Calculations on Al5W (space group P6_322) (stoichiometric crystal) with RPBE + transition-state theory with r2SCAN vibrations (remark: the same calculation in r2SCAN missed its lab check on diffusion in compounds; a lower path may exist) yield an E_a of W net-transport diffusivity (not tracer) at 300 °C, ⊥ c of 4.48 eV, a base-10 logarithm of the in-plane (basal) diffusion coefficient of W for net transport rather than tracer motion, in cm²/s, at 100 °C of -59.6, a base-10 logarithm of the in-plane (basal) diffusion coefficient of W for net transport rather than tracer motion, in cm²/s, at 300 °C of -38.4 and a base-10 logarithm of the in-plane (basal) diffusion coefficient of W for net transport rather than tracer motion, in cm²/s, at 400 °C of -32.6.